At the r2SCAN+U+rVV10 level, orthorhombic FeBrCl [Cmc2_1] shows a total magnetic moment per atom of 0.00 μB per atom.

At the r2SCAN+rVV10 level, orthorhombic Ta3Ir5 [Cmmm] shows a total magnetic moment per atom of 0.00 μB per atom.